DFT results

One impact of a neutral 50 eV Ar atom on F-terminated Si(100)-(2×1) (one F per dimer atom) (incident 55° off normal, on a line 1.84 Å from F 1.5 Å above the top and 1.23 Å from F 1.5 Å above the top, slab at 0 K, depth measured down from the highest host atom, negative above it) was studied in r2SCAN molecular dynamics (remark: one trajectory, not a mean), where its projectile dNN (t = 26.2 fs) equals 2.20 Å, its projectile dNN (t = 30.5 fs) equals 1.99 Å, its projectile dNN (t = 42.4 fs) equals 1.60 Å, its projectile dNN (t = 53.2 fs) equals 2.26 Å, its projectile dNN (t = 107.4 fs) equals 2.55 Å and its projectile dNN (t = 257 fs) equals 3.28 Å.